DFT results

rev-vdW-DF2 with HSE06 band edges run on alpha-As2Se3, Sb(As) center, on the 4e site with 3 Se neighbours at a mean 2.43 Å, with the pure elements as reservoirs (remark: not checked against measurements) finished: formation energy (E_F = E_g/2) = -0.21 eV, favoured charge state with the Fermi energy at the middle of the band gap = 0.00 e